{"formula": "Mo3Nb7", "sg": "C2/m", "xc": "HISS", "DOS within ~0.2 eV of EF [states/eV per atom]": 0.807}
{"formula": "PtPd2Te3Se3", "sg": "R3", "xc": "LAK", "DOS within ~0.2 eV of EF [states/eV per atom]": 0.390}
{"formula": "Ca2Co2N3", "sg": "C2/m", "case": "15 GPa", "xc": "DFT-PBEsol", "DOS within ~0.2 eV of EF [states/eV per atom]": 0.753, "maximum atom-resolved spin moment [Bohr magnetons]": 0.000}
{"formula": "Mn2FeCo", "sg": "Amm2", "case": "ε_biax = -1% in the (001) plane", "xc": "DFT-PBEsol", "DOS within ~0.2 eV of EF [states/eV per atom]": 1.277, "strain energy [meV/atom]": 3.872, "average in-plane normal stress (+ tensile, − compressive) [GPa]": -6.179}
{"formula": "Ca2Ti2As2OCl2", "sg": "I4/mmm", "case": "+1.5% equibiaxial strain in (001), other strain components zero", "xc": "DFT-r2SCAN", "DOS within ~0.2 eV of EF [states/eV per atom]": 0.238, "spin polarization P close to the Fermi level [%]": 61.36, "maximum atom-resolved spin moment [Bohr magnetons]": 0.705}
{"formula": "ReF6 (rhenium(VI) fluoride)", "sg": "R-3", "case": "4 GPa", "xc": "r2SCAN+D3(BJ)", "remark": "doubtful: the run may have ended in a false, metastable or unconverged electronic or spin state", "DOS within ~0.2 eV of EF [states/eV per atom]": 0.718, "spin polarization P close to the Fermi level [%]": 100, "maximum atom-resolved spin moment [Bohr magnetons]": 0.554}
{"formula": "Sc2SbO2", "sg": "I4/mmm", "xc": "MS-B86bl", "DOS within ~0.2 eV of EF [states/eV per atom]": 0.118}
{"formula": "BiTiO3", "sg": "P6_3/mmc", "case": "at the lattice parameters of GdTiO3", "xc": "DFT-PBEsol", "DOS within ~0.2 eV of EF [states/eV per atom]": 0.508}
{"formula": "CaCuSb2", "sg": "P4/nmm", "xc": "DFT-PBEsol", "DOS within ~0.2 eV of EF [states/eV per atom]": 0.426}
{"formula": "RuNi5Cu2", "sg": "P-6m2", "xc": "AM05", "DOS within ~0.2 eV of EF [states/eV per atom]": 1.684, "spin polarization P close to the Fermi level [%]": -63.57, "maximum atom-resolved spin moment [Bohr magnetons]": 0.642}
{"formula": "Zr4TiS5", "sg": "C2/m", "xc": "DFT-PBEsol", "DOS within ~0.2 eV of EF [states/eV per atom]": 0.616}
{"formula": "Zr2AuNiCu2In2", "sg": "P-4m2", "xc": "DFT-HSE06", "DOS within ~0.2 eV of EF [states/eV per atom]": 0.193}
{"formula": "NbW5Mo", "sg": "Fmm2", "case": "ε_biax = +2% in the (010) plane", "xc": "HSE03", "DOS within ~0.2 eV of EF [states/eV per atom]": 0.367}
{"formula": "TaPd", "sg": "P4/nmm", "case": "+3% biaxial strain in the (001) plane", "xc": "DFT (LDA)", "DOS within ~0.2 eV of EF [states/eV per atom]": 0.627, "average band velocity magnitude at EF [10⁵ m/s]": 4.018}
{"formula": "D022 ZrAl3", "sg": "I4/mmm", "xc": "MS2", "DOS within ~0.2 eV of EF [states/eV per atom]": 0.335, "average band velocity magnitude at EF [10⁵ m/s]": 6.100}
{"formula": "HfNbSi2C4", "sg": "P3m1", "xc": "DFT (LDA)", "DOS within ~0.2 eV of EF [states/eV per atom]": 0.374}